Computed values

r2SCAN+U run on CuNi₂O₃ in C2/m finished: ΔHf = -1.07 eV per atom
HSE06 hybrid DFT run on Cs₂La₃YCl₁₄ in Cmcm finished: calculated E_gap = 5.43 eV
r2SCAN meta-GGA run on SrV₂O₆ in Cmc2₁ finished: density = 3.43 g/cm^3, E_hull (compound itself excluded from the hull) = 11 meV atom⁻¹, crystal binding energy relative to isolated atoms = 5.94 eV per atom
r2SCAN meta-GGA run on Li₂Ag₄S₃ in I4̄2m finished: volume per atom = 20.4 Å³ per atom
r2SCAN meta-GGA run on Ca3Co2Ni7 in R-3m finished: density = 6.22 g/cm^3, E_hull (compound itself excluded from the hull) = 32 meV atom⁻¹, crystal binding energy relative to isolated atoms = 4.09 eV per atom, total density of states (TDOS) at EF = 0.52 per eV per atom
r2SCAN+U run on Sr₂MnSbO₆ in I4/m finished: volume per atom = 12.5 Å³ per atom
r2SCAN meta-GGA run on CaPt6B3 in P-6m2 finished: ΔHf = -0.53 eV per atom
r2SCAN meta-GGA run on HgAl₂Te₄ in C2/m finished: volume per atom = 33.9 Å³ per atom
a fit to the RPA's screening (on r2SCAN's bands) run on hydrophilite (CaCl₂) finished: screening wavenumber = 1.28 Å⁻¹
DFT (PBE) run on WFe₂ in Fd3̄m finished: volume per atom = 12.3 Å³ per atom
r2SCAN with spin-orbit coupling run on PbLu₂Se₄ in Cmc2₁ finished: valence-band-edge spin splitting calculated with r²SCAN = 25 meV, r2SCAN Rashba coefficient αR at the valence band maximum = 0.36 eV Å, fraction of the valence-band-edge spin texture along a single axis (r2SCAN) = 59 %, overall single-axis fraction of the VBM spin texture (r2SCAN) = 57 %, r2SCAN spin splitting at the conduction band minimum = 1 meV
r2SCAN+U run on SrCo3(P2O7)2 in P21/c finished: modulus of elasticity in shear = 49 GPa, E-modulus = 127 GPa